Calculated properties

Li3Cu3Nb2S8 (I2_13) | r²SCAN | density 2.89 g/cm³ | cohesive energy 4.31 eV/atom
TiSe (P-6m2) | r²SCAN | density 6.16 g/cm³ | energy above competing phases -21 meV/atom | cohesive energy 4.89 eV/atom | states at Fermi level 0.17 per eV per atom
CsMgI3 (P63/mmc) | r²SCAN+rVV10 | density 4.46 g/cm³ | energy above competing phases -17 meV/atom | cohesive energy 2.87 eV/atom
Sc2HfSe4 (C2/m) | r²SCAN+rVV10 | density 6.12 g/cm³ | energy above competing phases 58 meV/atom | cohesive energy 5.45 eV/atom | states at Fermi level 0.21 per eV per atom
Ca3MgPt2 (P2_1/m) | r²SCAN+rVV10 | density 6.32 g/cm³ | energy above competing phases 11 meV/atom | cohesive energy 4.24 eV/atom | states at Fermi level 0.32 per eV per atom
Zn2NCl (Pna2_1) | r²SCAN | density 4.43 g/cm³ | energy above competing phases -109 meV/atom | cohesive energy 2.90 eV/atom
Rb3TlCl4 (R-3m) | r²SCAN+rVV10 | density 3.64 g/cm³ | cohesive energy 3.26 eV/atom
K2TeO3 (P-3) | r²SCAN+rVV10 | density 3.60 g/cm³ | energy above competing phases 7 meV/atom | cohesive energy 3.82 eV/atom
BaN2 (I4/mmm) | r²SCAN+D3 | density 5.03 g/cm³ | energy above competing phases 25 meV/atom | states at Fermi level 0.56 per eV per atom
LiPd2CuH (P4/mmm) | r²SCAN | density 8.50 g/cm³ | cohesive energy 3.48 eV/atom | states at Fermi level 0.239 per eV per atom
RuPdAs4 (Fdd2) | PBEsol | density 8.02 g/cm³
ordered Hg0.5Zn0.5BeTe2 (I-4) | r²SCAN+rVV10 | density 6.25 g/cm³ | energy above competing phases 15 meV/atom | cohesive energy 2.92 eV/atom
Nb2MoB2 (P4/mbm) | r²SCAN | density 8.25 g/cm³ | energy above competing phases -39 meV/atom | cohesive energy 6.89 eV/atom | states at Fermi level 0.26 per eV per atom
RbAs (P2_1/c) | r²SCAN | density 3.86 g/cm³ | energy above competing phases -16 meV/atom | cohesive energy 2.38 eV/atom
CsThTe4 (Cmcm) | r²SCAN+rVV10 | density 5.92 g/cm³ | energy above competing phases 62 meV/atom | cohesive energy 3.97 eV/atom | states at Fermi level 0.27 per eV per atom
Cs4BaI6 (P4/mmm) | r²SCAN+rVV10 | density 4.64 g/cm³ | energy above competing phases 60 meV/atom | cohesive energy 3.11 eV/atom
MgTeCl6 (R3) | r²SCAN+rVV10 | density 2.89 g/cm³ | energy above competing phases 27 meV/atom | cohesive energy 2.83 eV/atom
LaTe2 (P4/nmm) | r²SCAN | density 6.74 g/cm³ | energy above competing phases 5 meV/atom | cohesive energy 4.44 eV/atom | states at Fermi level 0.19 per eV per atom [lab value: density = 6.82 g/cm³ (Fe2As structure)]
Li2Co3O6 (C2/m) | r²SCAN+U | density 4.94 g/cm³ | energy above competing phases 32 meV/atom
ThTiO4 (I4_1/a) | r²SCAN+rVV10 | density 7.33 g/cm³ | energy above competing phases 21 meV/atom | cohesive energy 7.57 eV/atom
CsAu2Zn (R-3m) | r²SCAN+rVV10 | density 8.56 g/cm³ | energy above competing phases 68 meV/atom | cohesive energy 2.77 eV/atom | states at Fermi level 0.25 per eV per atom
Ba2PbCl6 (Fmm2) | r²SCAN | density 4.07 g/cm³ | cohesive energy 4.05 eV/atom
Cs2GeI4 (Fmm2) | r²SCAN+rVV10 | density 4.35 g/cm³ | cohesive energy 2.80 eV/atom
BaBeP (P-6m2) | PBEsol | density 4.75 g/cm³ | states at Fermi level 0.69 per eV per atom